Calculations on monoclinic ordered Sb$_{2}$Se$_{0.75}$S$_{2.25}$ [Pm, monoclinic] with r2SCAN (remark: doubtful: it includes the strain energy of another functional's geometry) yield an enthalpy of mixing ΔH$_{mix}$ from the Pnma end members Sb$_{2}$Se$_{3}$ and Sb$_{2}$S$_{3}$ of 2.145 meV/atom.